Calculations on Au₂BiSn (P6̄m2, No. 187) with LDA (remark: doubtful) yield a mean Fermi velocity of 8.129 10⁵ m/s.
Calculations on LaAuSn (P63mc) with PBEsol (remark: doubtful) yield a density of states within about 0.2 eV of the Fermi level of 0.168 states/eV per atom.
With SCAN, we obtain for GaO₄TlZn (R3m, No. 160) a computed smallest direct gap of 0.724 eV.
Calculations on TaWMoP3 (P3m1) with revPBE yield a density of states within about 0.2 eV of the Fermi level of 0.449 states/eV per atom.
Calculations on ordered Sn₀.₂₅Ge₀.₂₅Si₀.₅O₂ (Pm, No. 6) (+2% biaxial strain parallel to (001)) with GW (G0W0 from PBE) yield a computed smallest direct gap of 4.171 eV.
With GFN1-xTB (tight binding), we obtain for ordered Al₀.₇₅In₀.₂₅P (P4̄3m, No. 215) (-1% strain applied along the [001] axis) an energy relative to the unstrained cell of 0.388 meV/atom and a uniaxial stress, positive in tension of -0.551 GPa.
Calculations on a 2D sheet of Ge₅S₃Se₃Sn with PBE (remark: doubtful: the k-points may have missed a band edge, or a crossing of bands) yield a computed band gap of 1.15 eV.
With r²SCAN, we obtain for ordered TiGe₀.₅Si₀.₅O₄ (C2/m, No. 12) a hole mass (harmonic mean over directions) of 1.735 m_e.